Simulation summary

P-3m1 Tm2O2S(0001) on I4/mmm Bi2O2Se(101) by r²SCAN+rVV10 → work of separation 0.61 J/m², shortest distance across 2.21 Å, interface dipole 0.68 eV
film of Li(110) on Ni2Si(101) by r²SCAN+rVV10 (remark: this method failed its lab check) → work of separation 2.55 J/m², contact angle 0 degrees
Cmcm YSi(010) on P21/m Bi2In4S9(101) by r²SCAN+rVV10 with HSE06 band edges (remark: this method failed a lab check: a barrier's change between two metals on one substrate) → electron barrier -0.11 eV, hole barrier 2.41 eV
Ga2AsP(100) (P-4m2) [zincblende (110)] on AlInP2(112) (P-4m2) [zincblende (110)], lattice match 3 by r²SCAN+rVV10 → work of separation 2.00 J/m², shortest distance across 2.36 Å, interface dipole 0.12 eV
BeTe(111)B (F-43m) on Cu2HgSiSe4(010) (Pmn21) by r²SCAN+rVV10 → work of separation 0.66 J/m², shortest distance across 2.15 Å, interface dipole -0.11 eV
BaO(100) (Fm-3m) on SrMg2As2(0001) (P-3m1) by r²SCAN+rVV10 → work of separation 1.00 J/m², shortest distance across 1.97 Å, interface dipole -2.35 eV
Pbcn CaNb2O6(100) on P-3m1 Ba5Nb4O15(0001) by r²SCAN+rVV10 with HSE06 band edges → valence offset (film less substrate) 0.32 eV, conduction offset (film less substrate) 1.50 eV
largely disordered Pt3Zr on amorphous ZrO2 with 2 O/nm² between them by r2SCAN meta-GGA (remark: a learned potential made the glass) → work function of the parted electrode 4.510 eV, unrelaxed work of separation 4.442 J/m²